Simulation summary

1. monoclinic Hf₆C₅N in C2/m, No. 12: PET-OMat-S (machine-learned potential) formation energy per atom -1.2 eV per atom
2. ordered BiBr₁.₅I₁.₅, 2D slab, +4.8% in-plane uniaxial strain perpendicular to the shortest lattice vector, other dimensions fixed: PBE (remark: doubtful) conduction band minimum below the vacuum level 4.2 eV
3. CsCuCrF6 in C2/c: PBE+U formation energy per atom -2.7 eV per atom
4. Mn3ZnTe4 in P-43m, on the lattice of ZnCd3Te4: r²SCAN maximum site-projected spin moment 4.486 μB
5. orthorhombic ZrTiGe in Cmcm, No. 63, (001)-plane biaxial strain: -2.4%: r2SCAN+SOC N(EF) 1.131 states/eV per atom
6. Cu3In2ScO6 in P-3m1: PBEsol formation energy per atom -1.6 eV per atom
7. LaCuOSe in P4/nmm, -1.6% biaxial strain in the (001) plane: HSEsol theoretical minimum vertical band gap 2.684 eV; vs experiment: unstrained LaCuOSe (tetragonal, P4/nmm): band gap = 2.82 eV (direct)
8. Si2GeC in Cm, at 16 GPa: LAK N(E) within ~0.2 eV of EF 0.135 states/eV per atom
9. trigonal ordered Mg₀.₅Cd₀.₅Te in P3m1, No. 156: r²SCAN mean atomic volume 34 A^3/atom
10. LiCu2CoF7 in C2/c: PBE+U mean atomic volume 12 A^3/atom
11. GaNbS4, sheet: PBEsol work function 6.1 eV
12. tetragonal Bi₂O₂Se (bismuth oxyselenide) in I4/mmm, No. 139, (110)-plane biaxial strain: +1.2%: GLLB-SC theoretical band gap 1.6 eV